Calculated properties

| crystal | space group | case | theory | remark | result |
|---|---|---|---|---|---|
| intact Si–Si bond near the interface between SiO2 and relaxed Si0.25Ge0.75(001) | - | 0.7 Å into the Si0.25Ge0.75 from interface 2, total charge 0, reaction: Si-Si + HF → Si-F + H-Si | RPBE + transition-state theory with a kT/h prefactor | one path at one site in one model; an end point may not be fully relaxed; not checked against measurements | log10 of the zero-point-corrected forward rate per second (at 125 °C) -5.5; log10 of the zero-point-corrected forward rate per second (at 400 °C) 2.3; log10 of the zero-point-corrected reverse rate per second (at 125 °C) -5.2; log10 of the zero-point-corrected reverse rate per second (at 400 °C) 2.4 |
| monoclinic ZrO2 | P21/c | F on O's site next to Sc on Zr's site, charge 0, on the O site with 3 Zr at 2.05 to 2.16 Å, atom: O with 3 Zr at 2.13 to 2.25 Å and 1 Sc at 2.18 Å, 2.2 Å from the defect | r2SCAN | - | Bader charge of O (ground state) -1.36 e; change in the Bader charge of O (from the perfect crystal) 0.00 e |
| Ru(0001) with one hcp-bound O atom per four top-layer Ru atoms (2×2 periodicity) | - | C atom (bonded to N and 3 C; one of 2 alike) of intact adsorbed SiH2(NHtBu)2, coverage 0.57 per nm² | r2SCAN ΔSCF on r2SCAN+rVV10 geometries | its lab check passed, but had no case like this; at best metastable, as a reacted form is lower | core-level C 1s binding energy (from the Fermi level, calibrated to one measured line) 285.76 eV |
| entrance-channel complex of the gas-phase TaH2(CH3O)3 + BH3 → TaH3(CH3O)2 + BH2OCH3 exchange reaction | - | singlet | ωB97M-V//ωB97X-D3(BJ) | not checked against measurements | enthalpy at 298 K relative to the separated reactants -171.2 kJ/mol |
| amorphous In-Ga-Zn-O (In:Ga:Zn = 1:3:2) | - | O atom (bonded to 1 In, 1 Ga and 1 Zn; 2.98 Å from the defect) at an O vacancy (charge +2; the missing O was bonded to 2 In and 1 Ga; nearest metals In at 2.2 Å, Ga at 2.8 Å, In at 3.0 Å, Zn at 3.2 Å and Ga at 3.3 Å) | r2SCAN | such values missed their lab check; a learned potential made the glass | quadrupole coupling C_Q of ¹⁷O 5.56 MHz; field-gradient asymmetry η 0.09 |
| gaseous MoMeCl3 | - | name: trichloro(methyl)molybdenum | G0W0@ωB97X-D3(BJ)//ωB97X-D3(BJ) | not checked against measurements | binding energy of occupied level 1 (counted from the highest, with levels of like energy grouped) 8.9 eV; binding energy of occupied level 2 (counted from the highest, with levels of like energy grouped) 11.3 eV; binding energy of occupied level 3 (counted from the highest, with levels of like energy grouped) 11.6 eV; binding energy of occupied level 4 (counted from the highest, with levels of like energy grouped) 11.8 eV; binding energy of occupied level 5 (counted from the highest, with levels of like energy grouped) 12.0 eV; binding energy of occupied level 6 (counted from the highest, with levels of like energy grouped) 12.3 eV |
| amorphous Ga-Zn mixed oxide with a molar Ga-to-Zn ratio of 1:1 | - | Ga atom (bonded to 4 O; 3.49 Å from the defect) at interstitial H (charge -1; as H on metal; nearest metals Zn at 1.7 Å, Zn at 1.8 Å, Ga at 3.0 Å, Ga at 3.1 Å and Ga at 3.1 Å) | LAK on r2SCAN geometries | such values missed their lab check; a learned potential made the glass; usually not the lowest form at this charge | quadrupole coupling C_Q of ⁷¹Ga 13.2 MHz |
| amorphous As2Se3 | - | one CO2 molecule, at one cell's lowest site, centred 2.54 Å from the nearest atom of the undisturbed glass, closest contact O to As 2.93 Å | r2SCAN+rVV10 | not checked against measurements; a learned potential made the glass | solution energy (from the free gas, negative if bound) -0.20 eV; zero-point correction to the solution energy 0.02 eV |